{"formula": "tetragonal LaOCl", "sg": "#129", "case": "(1 0 3) face, outermost layer Cl, subsurface LaO", "xc": "r2SCAN", "outward relaxation of surface Cl atoms relative to the slab center [Å]": 0.12}
{"formula": "BaVO2(PO4)", "sg": "#14", "case": "(1 0 -2) face, outermost layer O, subsurface O", "xc": "r2SCAN", "outward relaxation of surface O atoms relative to the slab center [Å]": -0.03}
{"formula": "La3AgGeS7", "sg": "#173", "case": "(11-20) face, outermost layer half a layer of Ag2Ge2S2, subsurface S", "xc": "r2SCAN", "outward relaxation of surface Ag atoms relative to the slab center [Å]": -0.13, "outward relaxation of surface S atoms relative to the slab center [Å]": -0.42, "outward relaxation of surface Ge atoms relative to the slab center [Å]": -1.02}
{"formula": "HoMgSn", "sg": "#139", "case": "(1 1 0) face, outermost layer half a layer of Mg, subsurface HoSn", "xc": "r2SCAN", "outward relaxation of surface Mg atoms relative to the slab center [Å]": -0.16}
{"formula": "orthorhombic CaHfO3", "case": "(1 0 0) face, outermost layer 2 O, subsurface CaO", "xc": "r2SCAN", "outward relaxation of surface O atoms relative to the slab center [Å]": -0.29}
{"formula": "SrMg3Si3", "sg": "#63", "case": "(1 0 0) face, outermost layer SrMg3Si3, subsurface SrMg3Si3", "xc": "r2SCAN", "outward relaxation of surface Sr atoms relative to the slab center [Å]": -0.07}
{"formula": "Ba2BiInSe5", "sg": "#36", "case": "(1 0 0) face, outermost layer Ba2BiInSe5, subsurface Ba2BiInSe5", "xc": "r²SCAN+rVV10", "outward relaxation of surface Ba atoms relative to the slab center [Å]": -0.18, "outward relaxation of surface Bi atoms relative to the slab center [Å]": -0.27, "outward relaxation of surface In atoms relative to the slab center [Å]": -0.34}
{"formula": "X2-Y2SiO5", "sg": "#15", "case": "(1 1 0) face, outermost layer SiO2, subsurface O", "xc": "r2SCAN", "outward relaxation of surface Si atoms relative to the slab center [Å]": -0.27}
{"formula": "Pd2MnSn", "sg": "Fm-3m", "case": "(111) surface, ending in half a plane of Mn over Pd", "xc": "r2SCAN", "outward relaxation of surface Mn atoms relative to the slab center [Å]": -0.27}
{"formula": "Nb3Ir", "sg": "#223", "case": "(1 1 1) face, outermost layer half a layer of Ir, subsurface 3 Nb", "xc": "r2SCAN", "outward relaxation of surface Ir atoms relative to the slab center [Å]": -0.42}
{"formula": "Ca3Zr2O7", "sg": "#63", "case": "(1 1 0) face, outermost layer Ca, subsurface ZrO4", "xc": "r2SCAN", "outward relaxation of surface Ca atoms relative to the slab center [Å]": -0.29}
{"formula": "La2MoO5", "sg": "#87", "case": "(1 0 1) face, outermost layer O, subsurface La", "xc": "r²SCAN+U", "outward relaxation of surface O atoms relative to the slab center [Å]": 0.25}
{"formula": "C49 HfGe2", "case": "(0 1 0) face, outermost layer Ge, subsurface Hf", "xc": "r2SCAN", "outward relaxation of surface Ge atoms relative to the slab center [Å]": -0.09}
{"formula": "chalcopyrite AgInS2", "sg": "I-42d", "case": "(110) surface, ending in AgInS2 over AgInS2", "xc": "r2SCAN", "outward relaxation of surface Ag atoms relative to the slab center [Å]": -0.57, "outward relaxation of surface In atoms relative to the slab center [Å]": -0.53}
{"formula": "DyRu2SiC", "sg": "#63", "case": "(1 1 2) face, outermost layer Ru, subsurface Si", "xc": "r2SCAN", "outward relaxation of surface Ru atoms relative to the slab center [Å]": -0.10}
{"formula": "Cs2PaF7", "sg": "C2/c", "case": "(001) surface, ending in F over F and Cs", "xc": "r2SCAN", "outward relaxation of surface F atoms relative to the slab center [Å]": 0.04}
{"formula": "β-CdP2", "sg": "P43212", "case": "(001) surface, ending in Cd over P", "xc": "r2SCAN", "outward relaxation of surface Cd atoms relative to the slab center [Å]": -0.41}
{"formula": "C26H20N4O18Tb2", "sg": "#2", "case": "(1 0 -1) face, outermost layer H (out of CH), subsurface 2 H (out of CH2O), O, half a layer of C2H2O2, CO (out of CH2O), C (out of CH) and C2H", "xc": "r²SCAN+rVV10", "outward relaxation of surface H atoms relative to the slab center [Å]": 0.06}
{"formula": "Cu5V2O10", "sg": "#14", "case": "(1 0 -2) face, outermost layer 0.5 O (out of 2 O), subsurface Cu (out of Cu2O), half a layer of O, Cu, O, half a layer of O, CuO (out of Cu2O), 1.5 O (out of 2 O) and VO", "xc": "r2SCAN", "outward relaxation of surface O atoms relative to the slab center [Å]": -0.23}
{"formula": "MgBeS2", "sg": "I-42d", "case": "(102) surface, ending in S over Mg2Be2S2", "xc": "r2SCAN", "outward relaxation of surface S atoms relative to the slab center [Å]": 0.03}
{"formula": "Cu2Nb8O21", "sg": "#12", "case": "(0 1 0) face, outermost layer half a layer of Cu, subsurface 6 O", "xc": "r2SCAN", "outward relaxation of surface Cu atoms relative to the slab center [Å]": -1.08}
{"formula": "Ba3In2P4", "sg": "C2/c", "case": "(110) surface, ending in Ba over P", "xc": "r²SCAN+rVV10", "outward relaxation of surface Ba atoms relative to the slab center [Å]": -0.17}
{"formula": "YIrSn", "sg": "#62", "case": "(0 0 1) face, outermost layer Y, subsurface Ir", "xc": "r2SCAN", "outward relaxation of surface Y atoms relative to the slab center [Å]": -0.24}
{"formula": "ordered Ba0.25Sr0.5Ca0.25", "sg": "#225", "case": "(1 0 0) face, outermost layer half a layer of Sr, subsurface BaCa", "xc": "r2SCAN", "outward relaxation of surface Sr atoms relative to the slab center [Å]": -0.05}